{"compound": "orthorhombic mercury(II) chloride", "space_group": "Pnma", "system": "under biaxial strain of +4.5% in the (100) plane", "method": "rev-vdW-DF2", "computed direct gap E_g,dir [eV]": 2.790, "expt.": "unstrained HgCl2 (Pnma): band gap 4.4 eV"}
{"compound": "tetragonal Sc4ZrZn5", "space_group": "P4/mmm", "method": "HSE06", "computed energy gap [eV]": 0.00}
{"compound": "triclinic ordered NiBr0.5Cl1.5", "space_group": "P1", "system": "P1 ordering, 36% unlike pairs", "method": "r2SCAN+rVV10", "relative energy vs. the P1 ordering with 50% heteroatomic pairs [meV atom⁻¹]": -0.130}
{"compound": "Co2NiIn3", "space_group": "I4/mmm", "system": "I4/mmm order with 67% unlike pairs", "method": "MACE-MPA-0 (machine-learned potential)", "bulk elastic modulus [GPa]": 124}